PBEsol predicts that MgCuInSn (P3m1) has a product of resistivity and electron mean free path in the ab plane of 14.84 10⁻¹⁶ Ω m², a ρ × λ parallel to the c axis of 16.29 10⁻¹⁶ Ω m², a Poisson's ratio (Hill) of 0.276, a speed of sound (longitudinal, polycrystalline) of 3.995 km s⁻¹, a transverse elastic wave velocity in the polycrystal of 2.224 km s⁻¹ and a Debye temperature ΘD from the average sound velocity of 264.6 K.
r2SCAN gives Ca₃PtO₄ (I4/mmm) a volume per atom of 13.6 Å^3/atom.
PBEsol gives VMoSi (Ima2) a volume per atom of 13.6 Å^3/atom.
PET-MAD-S 1.6 (machine-learned potential) gives LaRh₂B₂O (I4/mmm) (+4.5% [110]/[001] shear strain) a ΔE vs. the undeformed cell of 6.560 meV per atom and a shear stress σs of 3.740 GPa.
r2SCAN predicts that BaSrCa₂O₂S₂ (P3m1) (at the lattice parameters of BaSrCd₂O₂S₂) has a low-frequency dielectric constant of 8.1.
r2SCAN predicts that Ir2C (Pnnm) (remark: doubtful; without LO-TO splitting) has a highest Γ-point phonon frequency of 644 cm⁻¹.
r2SCAN predicts that Sr₂GeS₄ (P2₁/m) (remark: without LO-TO splitting) has a highest Γ-point phonon frequency of 415 cm⁻¹.
r2SCAN predicts that CdHgZn₂S₄ (I4̄) (at the lattice parameters of CdHgZn₂Se₄) has a frequency of the lowest Γ-point optical mode (negative values denote imaginary frequencies) of 40.11 cm⁻¹.